Calculated properties

formula, space group, system, functional, remark, average of the three principal values of the ¹⁹⁵Pt hyperfine tensor [MHz]
C, Fd-3m, "substitutional platinum impurity, charge -1, spin 3/2, about Td symmetry, nucleus: Pt with 4 C at 1.88 Å, part of the defect and with the most spin", HSE, "transition-metal guests' couplings missed their lab check; much of the isotropic part may be the PAW potential's error; the orbital term is left out, and may be large", -631
zinc-blende GaP, F-43m, "platinum substituting for gallium, charge -2, spin 1/2, about Cs symmetry, nucleus: Pt with 4 P at 2.32 to 2.33 Å, part of the defect and with the most spin", HSE, "transition-metal guests' couplings missed their lab check; much of the isotropic part may be the PAW potential's error; the orbital term is left out, and may be large", -215